Boltzmann equation in PET-MAD, on a structure that the potential relaxed and DFT didn't gives MgPdBr6 (P-31c) (temperature: 300) a proportion of lattice thermal conductivity due to interband phonon tunnelling at 300 K (Boltzmann transport, machine-learned interatomic potential) of 5.11 %, a relative weight of the four-phonon channel in the scattering of phonons that carry heat, from MLIP-based Boltzmann transport at 300 K of 7.0 %, a phonon mean-free-path at a normalised accumulated thermal conductivity of 0.5 at 300 K (Peierls–Boltzmann equation, ML interatomic potential) of 18.5 nm, an aa component of the lattice thermal conductivity tensor at 300 K (phonon Boltzmann equation, ML interatomic potential) of 2.03 W/mK, a BTE-calculated LTC along the b axis at 300 K using a machine-learning force field (MLFF) of 2.03 W/mK and a c-axis lattice thermal conductivity at 300 K from the Boltzmann transport equation with a machine-learned potential of 0.35 W/mK. Boltzmann equation in PET-MAD, on a structure that the potential relaxed and DFT didn't predicts that Hf₂N₂Po (P4₂/nmc) (temperature: 300) has a proportion of lattice thermal conductivity due to interband phonon tunnelling at 300 K (Boltzmann transport, machine-learned interatomic potential) of 1.65 %, a relative weight of the four-phonon channel in the scattering of phonons that carry heat, from MLIP-based Boltzmann transport at 300 K of 5.1 %, a phonon mean-free-path at a normalised accumulated thermal conductivity of 0.5 at 300 K (Peierls–Boltzmann equation, ML interatomic potential) of 48.5 nm, an aa component of the lattice thermal conductivity tensor at 300 K (phonon Boltzmann equation, ML interatomic potential) of 14.54 W/mK, a BTE-calculated LTC along the b axis at 300 K using a machine-learning force field (MLFF) of 14.54 W/mK and a c-axis lattice thermal conductivity at 300 K from the Boltzmann transport equation with a machine-learned potential of 4.01 W/mK.